First-principles data

We ran RPBE-D3//r2SCAN+rVV10 on XeF2 adsorbed on hydroxylated bixbyite Y2O3(111), with 3.1 bridging OH per nm² (coverage 0.52 per nm², intact) (remark: not checked against measurements; at best metastable, as a reacted form is lower in r2SCAN+rVV10) and found that its adsorption energy E_ads (negative = exothermic) is -0.45 eV.

We ran PBE0-D3(BJ)//ωB97X-D3(BJ) on the ionizing collision of an electron with a free GeOF molecule producing GeF + O⁺ + 2e (remark: not checked against measurements) and found that its thermochemical threshold Eth(0 K) is 17.81 eV.

When the reaction SiH3Cl(g) → SiH3* + Cl* (dissociative adsorption) at two neighbouring rebonded atoms at a step's foot (bare Si and bare Si) on otherwise H-passivated Si(001)-2×1 surface with rebonded SB steps (4.73 nm² cell) is calculated with RPBE//r2SCAN+rVV10 (remark: not checked against measurements), the reactant adsorption energy (negative if bound) is 0.15 eV and the energy of the product relative to the separated reactants is -2.06 eV.

We ran rev-vdW-DF2 on the reaction CHCHCCHCHO* + O* → CHCHCCHCO* + OH* on the Cu(111) surface (remark: this method missed its lab check) and found that its activation barrier from reactants adsorbed at infinite separation is 1.12 eV.

When Cu_i in Ni2Al3 intermetallic (P-3m1) is calculated with RPBE + defect scattering theory (remark: not checked against measurements), the isotropic average of the dilute-limit defect resistivity per at.% is 2.98 μΩ cm per at.%.

When gaseous Ni(SiH3)(acac) (acac: acetylacetonate) is calculated with ωB97M-V//ωB97X-D3(BJ) (remark: the singlet is spin-contaminated, so the true gap may be twice this), the singlet–triplet splitting E(S) − E(T) is 34.9 kJ mol⁻¹.

When a Ga atom (with a share of the trapped electrons; neighbours O at 1.83, 1.88 and 1.88 Å; nearest metal In at 2.74 Å; 6.31 Å from the defect) at interstitial H (charge -1; as a hydroxyl; nearest metals In at 2.7 Å, In at 2.8 Å, In at 2.8 Å, Ga at 2.8 Å and Ga at 2.9 Å) in InGaZnO4 (amorphous, low density, 4.75 g/cm³) is calculated with HSE06 ΔSCF on r2SCAN geometries (remark: not checked against measurements; a learned potential made the glass; it may ionize in a larger cell; metals trap two of the electrons, and in HSE06 such forms are almost never as stable as charge +1; includes a lasting rearrangement of the glass; without the cell's charged background, about 0.2 eV higher per unit of positive charge), the Ga 2p binding energy relative to the average for gallium in the defect-free film is -0.67 eV.

We ran HSE06 ΔSCF on r2SCAN+rVV10 geometries on a B atom (bonded to 3 Cl, and to N of the surface) of intact adsorbed BCl3 on bare β-Si3N4(0001) (coverage 0.67 per nm²) (remark: not checked against measurements; the surface is metastable, as it has a lower form; at best metastable, as a reacted form is lower; less sure, as electrons probably drifted into a level that the hole pulls down) and found that its B 1s binding energy shift relative to B bonded to 3 Cl in gas-phase BCl3 is -0.37 eV.

We ran r2SCAN+rVV10 on rescaled rev-vdW-DF2 geometries on substitutional Cl at a lattice site 3.9 Å below the stepped Ru(10-15) surface (remark: the same calculation in rev-vdW-DF2 missed its lab check on pure metals) and found that its ΔE for host + HCl(g) → host with Cl replacing one Ru + ½ H2(g) + Ru(s) is 4.46 eV.

When Sb_Si in α-quartz silicon(IV) oxide (charge -1, atom: O with 1 Si at 1.59 Å and 1 Sb at 1.98 Å, 2.0 Å from the defect) is calculated with r2SCAN ΔSCF (remark: such values missed their lab check), the O 1s XPS chemical shift relative to the defect-free host is -2.36 eV, the initial-state contribution to the O 1s core-level shift relative to the perfect crystal is -1.68 eV and the final-state contribution to the O 1s core-level shift relative to the perfect crystal is -0.68 eV.

When the reaction SiH2OH* → SiHOH* + H* on Si-terminated tetragonal WSi2(112) is calculated with r2SCAN+rVV10//rev-vdW-DF2 (remark: the same calculation in rev-vdW-DF2 missed its lab check), the activation barrier relative to the adsorbed reactant is 0.85 eV.

We ran ωB97X-D3(BJ) on gaseous AlCl(PH3)⁻ (doublet, anion of: chloro(phosphine)aluminium) and found that its Hirshfeld atomic charge of Al is -0.44 e, its Hirshfeld atomic charge of Cl is -0.44 e, its Hirshfeld fragment charge q(phosphine) is -0.12 e, its net Hirshfeld spin population at the Al site is 0.61, its net Hirshfeld spin population at the Cl site is 0.05 and its Hirshfeld spin population of the coordinated phosphine is 0.34.

When MoSF4 → MoSF3 + F (gas phase) is calculated with r2SCAN-D4//ωB97X-D3(BJ) (remark: not checked against measurements), the BDE(0 K) is 4.74 eV.

When a Si atom (bonded to 1 Cl at 2.06 Å and 3 Si at 2.32 to 2.41 Å; bonded to the added Cl; 0.8 Å into the Si from the interface) at a Si dangling bond (backed by three Si, a model of the Pb1 centre) with added Cl (charge 0; at the interface) in a stack of SiO2 on Si(001) is calculated with HSE06 ΔSCF (remark: atoms' shifts narrowly missed their lab check; one small model of the interface; the frozen core made Si's shifts 12% too large in test molecules), the Si 2p XPS chemical shift from the mean binding energy inside the defect-free silicon is 0.92 eV.

When Mo(CH3NCH2) adsorbed on the Si-terminated Mo5Si3(110) surface is calculated with r2SCAN+rVV10//rev-vdW-DF2 (remark: the same calculation in rev-vdW-DF2 missed its lab check), the formation energy relative to Mo(s), CH4(g), NH3(g) and H2(g) is 2.66 eV.

When the aqueous cleavage of the Si-Si bond of SiH3-SiH3 (a cluster model of silicon) by water (helped by F⁻) (3 further explicit waters, etchant at 1 mol/L, direct path with no adduct) is calculated with r2SCAN-D4/SMD//B3LYP-D4 (remark: this method missed its lab check; no saddle was found, so a constrained structure stands in for it), the free-energy barrier from the infinitely separated reactants to the first TS at 25 °C (Si–O bond formation, Si–Si bond rupture and H transfer) is 109.9 kJ mol⁻¹.

When 3C-SiC (F-43m) with Sb on 3.7% of the Si sites (1.8×10²¹ cm⁻³) (periodic array of neutral dopants, at the undoped r2SCAN lattice, no spin-orbit coupling) is calculated with TASK on r2SCAN geometries (remark: not checked against measurements), the Fermi energy referenced to the CBM (RBA, dopant-free host, same electron density) is 0.761 eV and the g(EF) of the undoped host in the rigid-band model at equal electron concentration is 4e+21 per eV per cm³.

When F at the Σ9 symmetric tilt GB in fcc Rh with boundary plane (221) and tilt axis [1-10] (substituting for Rh, 1.15 solute atoms per nm²) is calculated with LAK + Landauer transport (remark: the same calculation in r2SCAN missed its lab check on pure metals' clean boundaries; may not be converged), the ΔRA relative to the clean boundary is 0.028 fΩ m², the resistance-area product is 0.424 fΩ m², the mean probability of electron backscattering at the interface is 49.1 % and the Landauer–Büttiker conductance per unit area is 1.157 ×10¹⁵ S/m².

When the bond scission of adsorbed CH3N(CH)CHCN(CH3)CH3 that gives CH3N(CH)CHCN(CH2)CH3* and H* on cobalt (0001) is calculated with optB88-vdW//rev-vdW-DF2 (remark: the same calculation in rev-vdW-DF2 missed its lab check), the activation barrier relative to the adsorbed reactant is 0.91 eV.

We ran HSE06 on r2SCAN geometries on a Zn atom (neighbours O at 1.89, 1.92 and 1.95 Å; nearest metal Zn at 2.77 Å; 1.81 Å from the defect) at an O vacancy (charge +1; the missing O was bonded to 1 In, 1 Ga and 2 Zn; nearest metals Zn at 1.8 Å, Zn at 1.8 Å, In at 2.6 Å, Ga at 2.9 Å and Zn at 3.5 Å) in non-crystalline In–Ga–Zn oxide with [In]:[Ga]:[Zn] = 5:1:6 (remark: a learned potential made the glass; it may ionize in a larger cell; this form is never the stable one in HSE06) and found that its s contribution to the local spin moment in the PAW sphere is 0.041 electrons, its l = 1 projected spin population in the atom's PAW augmentation sphere is 0.048 electrons and its l = 2 spin population in the atom's PAW augmentation sphere is 0.007 electrons.

When wurtzite GaN with La on 41.7% of the cation sites (stress-free, one quasi-random Ga28La20N48 cell, single domain) is calculated with PBEsol (remark: the same calculation in r2SCAN+rVV10 missed its lab check; uncertain, as one strain is very soft), the piezoelectric charge constant d33 is 23.0 pm/V, the piezoelectric charge constant d31 is -14.0 pm/V and the piezoelectric charge constant d15 is -20.4 pm/V.

We ran PBEsol on HSE06 geometries on O_C-O_i in 4H-carborundum (4H polytype, charge +1, spin 1/2, on the hexagonal site of C, about Cs symmetry, nucleus: O with 3 Si at 1.75 to 1.80 Å, part of the defect, 2.75 Å from the atom with the most spin) (remark: this charge is never the stable one) and found that its ¹⁷O isotropic hyperfine coupling constant is -118 MHz, its uniaxial hyperfine constant b of the oxygen-17 nucleus (A∥ = a + 2b) is -5.79 MHz, its CQ(¹⁷O) is 6.37 MHz and its N↑ − N↓ in the atom's Voronoi cell is 0.080 electrons.

When the removal of one surface atom as GeF4(g) on initially bare Si0.5Ge0.5(100), with buckled dimers (p(2×2)), after adsorbing 6.5 F per nm² (1.23 nm² cell) is calculated with r2SCAN+rVV10 (remark: not checked against measurements; a rebuilt layer, which a real surface needn't reach; an upper bound; one random arrangement of the alloy), the ΔE_rem (minimum over sites found, any ligands supplied by the surface) is 6.16 eV.

When Y/F co-substituted tetragonal ZrO2 of space group P42/nmc, with Y on 12.5% of cation sites and F on 6.25% of anion sites (stress-free, one quasi-random Zr28Y4O60F4 cell) is calculated with r2SCAN+rVV10 (remark: the tetragonal cell is distorted, and is tetragonal only on average), the density (ρ) is 5.956 g/cm³ and the effective polar-mode frequency is 207 1/cm.

When CpH adsorbed on Sc/Si-terminated ScSi(010) (axes c < a < b) is calculated with rev-vdW-DF2 (remark: this method missed its lab check), the E_ads (negative if bound) is -1.43 eV and the formation energy relative to CH4(g) and H2(g) is 4.57 eV.

When a free-standing [110] nanowire (d = 1.2 nm) of PtAl intermetallic (P213) (54 atoms per repeat, as Al27Pt27, 300 K, current along the wire) is calculated with PBEsol on rescaled r2SCAN geometries (remark: not checked against measurements), the ballistic conductance is 3.15 G₀, the area-normalized ballistic conductance is 0.216 ×10¹⁵ S/m², the ballistic conductance per unit area relative to bulk is 1.06 and the conductivity relative to bulk at the same constant relaxation time is 0.392.

We ran r2SCAN on the antipolar Pbca phase of HfO2 with Ba substituted on 3.12% of the cation sites and 1.56% of the O sites vacant for charge compensation (clamped to the polar phase's (001) plane at -1% biaxial strain, in its own lowest orientation, one quasi-random Hf31BaO63 cell) (remark: not checked against measurements) and found that its shortest cell edge in the pseudocubic setting is 4.983 Å, its intermediate pseudo-cubic cell parameter is 5.119 Å and its longest cell edge in the pseudocubic setting is 5.216 Å.

We ran r2SCAN on an O atom (bonded to 1 In and 3 Zn; 3.51 Å from the defect) at interstitial H (charge -1; as a hydroxyl; nearest metals Zn at 2.4 Å, Zn at 2.4 Å, Zn at 2.5 Å, In at 2.7 Å and In at 3.0 Å) in amorphous In-Zn oxide (In:Zn = 1:1) (remark: such values missed their lab check; a learned potential made the glass; it may ionize in a larger cell; metals trap two of the electrons, and in HSE06 such forms are almost never as stable as charge +1) and found that its ¹⁷O quadrupolar coupling constant C_Q is 3.38 MHz and its asymmetry parameter of the nuclear quadrupole interaction is 0.37.

We ran RPBE//r2SCAN+rVV10 on the reaction O-H* + Ru(EtCp)(dmpd) → O-Ru(EtCp)* + Hdmpd (first ligand exchange; dmpd = 2,4-dimethylpentadienyl) on monoclinic HfO2(-111) ALD starting surface with 2.3 terminal hydroxyls and 2.3 bridging hydroxyls (OH) per nm² (1.31 nm² cell) (remark: not checked against measurements) and found that its reactant adsorption energy (negative if bound) is 0.45 eV, its reaction energy after desorption of the gaseous product, relative to the separated reactants is 1.46 eV, its reaction energy from separated reactants to separated products, best site found is 0.93 eV, its energy of reaction from isolated reactants to adsorbed products, before any product desorbs is 1.36 eV and its energy required to desorb the gaseous product is 0.10 eV.

When the etch step F2(g) → F (on 1 S) + F (on 3 Mo) (F2 breaking its F-F bond) on monolayer MoS2, with one top S in 16 missing (1.40 nm² cell) is calculated with r2SCAN+rVV10 (remark: not checked against measurements), the E(product) − E(separated reactants) is -4.81 eV.

When NH2 on Si-terminated MnP-type RhSi(011), axes b < a < c is calculated with rev-vdW-DF2, the shortest N-Si distance (adsorbate N, surface Si) is 1.72 Å and the N–H bond distance in the adsorbate is 1.02 Å.

When Ge (Fd-3m) doped with 1.56 at.% substitutional Sb (6.8×10²⁰ cm⁻³) (periodic array of neutral dopants, at the undoped r2SCAN lattice, no spin-orbit coupling, conduction band edge taken at L) is calculated with TASK on r2SCAN geometries (remark: the same calculation in HSE06 missed its lab check; the sampled k-points may miss some valleys), the blue shift of the absorption edge of the undoped host at the same electron concentration in jellium is 0.530 eV, the m*e,opt of the undoped host at matched carrier density with jellium compensation is 0.166 m₀ and the bare plasma energy of the jellium-doped host at the same electron density is 2.38 eV.